NdTeF (space group P4/nmm) was studied in DFT-r2SCAN, where its G-modulus equals 39.9 GPa, its Young's modulus E equals 102 GPa, its transverse contraction ratio equals 0.28, its crystallographic density D_x equals 7.17 g/cm³, its inverse volume compressibility equals 74.8 GPa and its universal anisotropy equals 0.61.

Within DFT-r2SCAN, Ca₂ZrRuO₆ (space group P2₁/c) is found to have a G-modulus of 76.4 GPa, a Young's modulus E of 200 GPa, a transverse contraction ratio of 0.31, a crystallographic density D_x of 5.04 g/cm³, an inverse volume compressibility of 175 GPa and a universal anisotropy of 0.25.

Y₂RuPt (space group P4/mmm) was studied in DFT-r2SCAN, where its G-modulus equals 53.0 GPa, its Young's modulus E equals 139 GPa, its transverse contraction ratio equals 0.31, its crystallographic density D_x equals 9.72 g/cm³, its inverse volume compressibility equals 122 GPa and its universal anisotropy equals 0.17.

Within DFT-r2SCAN, Ba₂IrAuGe (space group P4/nmm) is found to have a G-modulus of 12.7 GPa, a Young's modulus E of 34.1 GPa, a transverse contraction ratio of 0.34, a crystallographic density D_x of 7.86 g/cm³, an inverse volume compressibility of 29.7 GPa and a universal anisotropy of 9.6.

Ti₈Ge₂C₃N₃ (space group P3̄m1) was studied in DFT-r2SCAN, where its G-modulus equals 149 GPa, its Young's modulus E equals 362 GPa, its transverse contraction ratio equals 0.22, its crystallographic density D_x equals 5.52 g/cm³, its inverse volume compressibility equals 214 GPa and its universal anisotropy equals 0.01.

Measurements on LiYW2O8 (P2/c) find a density of 6.73 g/cm³ (wolframite type, single crystal). LiYW₂O₈ (space group P2/c) was studied in DFT-r2SCAN, where its G-modulus equals 37.8 GPa, its Young's modulus E equals 99.8 GPa, its transverse contraction ratio equals 0.32, its crystallographic density D_x equals 6.73 g/cm³, its inverse volume compressibility equals 82.6 GPa and its universal anisotropy equals 2.4.

Within DFT-r2SCAN, La₂RuC₄ (space group Ibam) is found to have a G-modulus of 46.2 GPa, a Young's modulus E of 124 GPa, a transverse contraction ratio of 0.34, a crystallographic density D_x of 6.40 g/cm³, an inverse volume compressibility of 127 GPa and a universal anisotropy of 1.2.

Measurements on Ca3Fe2Si3O12 (Ia-3d) find a shear modulus of 90 GPa (andradite garnet), a density of 3.75 g/cm³ (andradite) and a bulk modulus of 157 GPa (andradite garnet, adiabatic). Ca3Fe2Si3O12 (space group Ia-3d) was studied in r2SCAN+U, where its G-modulus equals 87.8 GPa, its Young's modulus E equals 222 GPa, its transverse contraction ratio equals 0.26, its crystallographic density D_x equals 3.84 g/cm³, its inverse volume compressibility equals 155 GPa and its universal anisotropy equals 0.03.

Within DFT-r2SCAN, BaLaMg₂Ru (space group P4/mmm) is found to have a G-modulus of 21.9 GPa, a Young's modulus E of 55.3 GPa, a transverse contraction ratio of 0.27, a crystallographic density D_x of 4.70 g/cm³, an inverse volume compressibility of 37.0 GPa and a universal anisotropy of 1.7.

Sc₆NiP₂ (space group P6̄2m) was studied in DFT-r2SCAN, where its G-modulus equals 54.9 GPa, its Young's modulus E equals 137 GPa, its transverse contraction ratio equals 0.25, its crystallographic density D_x equals 3.82 g/cm³, its inverse volume compressibility equals 91.6 GPa and its universal anisotropy equals 0.21.

Within DFT-r2SCAN, CuCoCr₄S₈ (space group F4̄3m) is found to have a G-modulus of 40.4 GPa, a Young's modulus E of 106 GPa, a transverse contraction ratio of 0.31, a crystallographic density D_x of 4.07 g/cm³, an inverse volume compressibility of 93.4 GPa and a universal anisotropy of 0.01.

Within DFT-r2SCAN, HfPdPt2 (space group P4/mmm) is found to have a G-modulus of 110 GPa, a Young's modulus E of 286 GPa, a transverse contraction ratio of 0.30, a crystallographic density D_x of 17.5 g/cm³, an inverse volume compressibility of 233 GPa and a universal anisotropy of 0.20.

Sc4AuGa3 (space group Pmm2) was studied in DFT-r2SCAN, where its G-modulus equals 39.8 GPa, its Young's modulus E equals 103 GPa, its transverse contraction ratio equals 0.30, its crystallographic density D_x equals 6.16 g/cm³, its inverse volume compressibility equals 80.9 GPa and its universal anisotropy equals 4.3.

Within DFT-r2SCAN, La₅Mg (space group R32) is found to have a G-modulus of 13.0 GPa, a Young's modulus E of 33.1 GPa, a transverse contraction ratio of 0.27, a crystallographic density D_x of 5.71 g/cm³, an inverse volume compressibility of 24.2 GPa and a universal anisotropy of 0.01.

half-Heusler TiFeSb was studied in DFT-r2SCAN, where its G-modulus equals 64.7 GPa, its Young's modulus E equals 160 GPa, its transverse contraction ratio equals 0.24, its crystallographic density D_x equals 6.94 g/cm³, its inverse volume compressibility equals 102 GPa and its universal anisotropy equals 0.01.

SrPdAl₁₁ (space group C2/m) was studied in DFT-r2SCAN, where its G-modulus equals 39.4 GPa, its Young's modulus E equals 102 GPa, its transverse contraction ratio equals 0.29, its crystallographic density D_x equals 3.55 g/cm³, its inverse volume compressibility equals 79.7 GPa and its universal anisotropy equals 0.49.